Computed values

orthorhombic barium strontium palladium fluoride (BaSrPdF6) (space group Aea2) by r²SCAN shifted to the HSE06 gap => E_onset (direct absorption, α = 1/μm) 4.39 eV, calculated optical absorption onset relative to E_g 0.38 eV, E_onset (direct absorption, α = 10/μm) 6.96 eV, optical absorption coefficient for vertical transitions at a wavelength of 589 nm 0.00 per μm, theoretical maximum power conversion efficiency of a 0.5 μm thick solar cell from direct absorption 0.0 %
Ca5Al2Si2N8 (space group Pbcn) by r²SCAN shifted to the HSE06 gap => E_onset (direct absorption, α = 1/μm) 4.27 eV, calculated optical absorption onset relative to E_g 0.26 eV, E_onset (direct absorption, α = 10/μm) 4.75 eV, optical absorption coefficient for vertical transitions at a wavelength of 589 nm 0.00 per μm, theoretical maximum power conversion efficiency of a 0.5 μm thick solar cell from direct absorption 0.0 %
tetragonal ZrSb4O12 (space group I4/mmm) by r²SCAN shifted to the HSE06 gap => E_onset (direct absorption, α = 1/μm) 3.50 eV, calculated optical absorption onset relative to E_g 0.50 eV, E_onset (direct absorption, α = 10/μm) 3.97 eV, optical absorption coefficient for vertical transitions at a wavelength of 589 nm 0.00 per μm, theoretical maximum power conversion efficiency of a 0.5 μm thick solar cell from direct absorption 1.3 %
monoclinic AgCl4F (space group C2/c) by r²SCAN+rVV10 shifted to the HSE06 gap => E_onset (direct absorption, α = 1/μm) 3.06 eV, calculated optical absorption onset relative to E_g 0.23 eV, E_onset (direct absorption, α = 10/μm) 3.81 eV, optical absorption coefficient for vertical transitions at a wavelength of 589 nm 0.00 per μm, theoretical maximum power conversion efficiency of a 0.5 μm thick solar cell from direct absorption 3.9 %
Rb3Sc(OH)6 (space group R-3c) by r²SCAN shifted to the HSE06 gap => E_onset (direct absorption, α = 1/μm) 5.52 eV, calculated optical absorption onset relative to E_g 0.02 eV, E_onset (direct absorption, α = 10/μm) 6.68 eV, optical absorption coefficient for vertical transitions at a wavelength of 589 nm 0.00 per μm, theoretical maximum power conversion efficiency of a 0.5 μm thick solar cell from direct absorption 0.0 %
C15H12N4S (space group P-1) by r²SCAN+rVV10 shifted to the HSE06 gap => E_onset (direct absorption, α = 1/μm) 3.34 eV, calculated optical absorption onset relative to E_g 0.03 eV, E_onset (direct absorption, α = 10/μm) 4.16 eV, optical absorption coefficient for vertical transitions at a wavelength of 589 nm 0.00 per μm, theoretical maximum power conversion efficiency of a 0.5 μm thick solar cell from direct absorption 1.7 %
orthorhombic potassium gadolinium manganese sulfide (KGdMnS3) (space group Cmcm) by r²SCAN+rVV10 shifted to the HSE06 gap => E_onset (direct absorption, α = 1/μm) 3.30 eV, calculated optical absorption onset relative to E_g 0.27 eV, E_onset (direct absorption, α = 10/μm) 3.46 eV, optical absorption coefficient for vertical transitions at a wavelength of 589 nm 0.00 per μm, theoretical maximum power conversion efficiency of a 0.5 μm thick solar cell from direct absorption 2.2 %
triclinic C10H9ClN4S (space group P-1) by r²SCAN+rVV10 shifted to the HSE06 gap => E_onset (direct absorption, α = 1/μm) 3.09 eV, calculated optical absorption onset relative to E_g 0.07 eV, E_onset (direct absorption, α = 10/μm) 3.27 eV, optical absorption coefficient for vertical transitions at a wavelength of 589 nm 0.00 per μm, theoretical maximum power conversion efficiency of a 0.5 μm thick solar cell from direct absorption 3.5 %